{"compound": "monoclinic hafnium(IV) oxide", "system": "Vac_{O}–W_{Hf} pair, on the O site with 4 Hf neighbours at a mean 2.20 Å, net spin 2 μB at charge +2 and 1 μB at charge +1, in a metastable form at charge +2", "method": "r²SCAN", "remark": "such barriers missed their lab check, and real ones can be far lower", "classical e⁻ capture barrier (CCD curve crossing, q_initial = +2) [eV]": 0.45, "activation barrier for capture of an electron at charge +2, Marcus model [eV]": 0.42}
{"compound": "aluminium nitride", "system": "Se_{N} defect, net spin 0 μB at charge +1 and 1 μB at charge 0", "method": "DD-r²SCAN", "remark": "from an extrapolated curve; such barriers missed their lab check, and real ones can be far lower", "classical e⁻ capture barrier (CCD curve crossing, q_initial = +1) [eV]": 0.03, "activation barrier for capture of an electron at charge +1, Marcus model [eV]": 0.03}
{"compound": "zinc monoxide", "system": "As_{O} defect, net spin 1 μB at charge 0 and 0 μB at charge -1", "method": "HISS", "remark": "from an extrapolated curve; such barriers missed their lab check, and real ones can be far lower", "classical hole capture barrier at charge -1 from the configuration coordinate diagram [eV]": 1.41}
{"compound": "alpha-quartz silicon(IV) oxide", "system": "H_{i}–P_{Si} pair, net spin 0 μB at charge +2 and 1 μB at charge +1", "method": "DD-r²SCAN", "remark": "it has rearranged away from the named sites; one charge is never the lowest (negative U); the pair isn't bound at some charges; the carrier changes its orbital on the way; one vibration describes it poorly; such barriers missed their lab check, and real ones can be far lower", "classical hole capture barrier at charge +1 from the configuration coordinate diagram [eV]": 0.03}
{"compound": "elemental silicon", "system": "Cu_{i}–Zn_{Si} pair, net spin 1 μB at charge 0 and 0 μB at charge -1", "method": "HISS", "remark": "such barriers missed their lab check, and real ones can be far lower", "classical e⁻ capture barrier (CCD curve crossing, q_initial = 0) [eV]": 1.24, "activation barrier for capture of an electron at charge 0, Marcus model [eV]": 0.95, "Marcus-theory energy barrier to hole capture, initial charge -1 [eV]": 0.20}
{"compound": "monoclinic zirconium(IV) oxide", "system": "C_{i} defect, net spin 0 μB at charge +2 and 1 μB at charge +1", "method": "DD-r²SCAN", "remark": "one charge is never the lowest (negative U); the host also self-traps holes; such barriers missed their lab check, and real ones can be far lower", "classical hole capture barrier at charge +1 from the configuration coordinate diagram [eV]": 0.83, "Marcus-theory energy barrier to hole capture, initial charge +1 [eV]": 1.04}
{"compound": "beta-Ga2O3", "space_group": "C2/m", "system": "Sb on Ga's site, on the Ga site with 6 O neighbours at a mean 2.00 Å, net spin 0 μB at charge +2 and 1 μB at charge +1", "method": "r²SCAN", "remark": "one charge is never the lowest (negative U); the host also self-traps holes; such barriers missed their lab check, and real ones can be far lower", "classical hole capture barrier at charge +1 from the configuration coordinate diagram [eV]": 0.49}
{"compound": "gallium mononitride", "system": "Li_{Ga}–Ge_{Ga} pair, net spin 1 μB at charge 0 and 0 μB at charge -1", "method": "DD-r²SCAN", "remark": "the carrier changes its orbital on the way; such barriers missed their lab check, and real ones can be far lower", "classical e⁻ capture barrier (CCD curve crossing, q_initial = 0) [eV]": 0.94, "activation barrier for capture of an electron at charge 0, Marcus model [eV]": 1.12, "Marcus-theory energy barrier to hole capture, initial charge -1 [eV]": 0.04}
{"compound": "rutile (titanium(IV) oxide)", "system": "Mo_{Ti} defect, net spin 1 μB at charge +1 and 2 μB at charge 0", "method": "HSE06", "remark": "depends on the cell's size; the host also self-traps holes; such barriers missed their lab check, and real ones can be far lower", "classical hole capture barrier at charge 0 from the configuration coordinate diagram [eV]": 1.23, "Marcus-theory energy barrier to hole capture, initial charge 0 [eV]": 0.76}
{"compound": "bixbyite diindium trioxide", "system": "Vac_{In}–Sn_{In} pair, on the In site with 6 O neighbours at a mean 2.18 Å and the In site with 6 O neighbours at a mean 2.19 Å, net spin 2 μB at charge +2 and 1 μB at charge +1", "method": "HSE06", "remark": "the carrier changes its orbital on the way; such barriers missed their lab check, and real ones can be far lower", "classical e⁻ capture barrier (CCD curve crossing, q_initial = +2) [eV]": 0.19, "activation barrier for capture of an electron at charge +2, Marcus model [eV]": 0.29}
{"compound": "corundum (aluminum(III) oxide)", "system": "Mg_{Al} defect, net spin 2 μB at charge +1 and 1 μB at charge 0", "method": "HISS", "remark": "such barriers missed their lab check, and real ones can be far lower", "classical hole capture barrier at charge 0 from the configuration coordinate diagram [eV]": 0.13}
{"compound": "hexagonal lanthanum sesquioxide", "space_group": "P-3m1, no. 164", "system": "N_{O} defect, net spin 0 μB at charge +7 and 1 μB at charge +6, in a metastable form at charge +6", "method": "HISS", "remark": "it has rearranged away from the named sites; one charge is never the lowest (negative U); an unsure charge correction; from an extrapolated curve; such barriers missed their lab check, and real ones can be far lower", "classical e⁻ capture barrier (CCD curve crossing, q_initial = +7) [eV]": 0.04}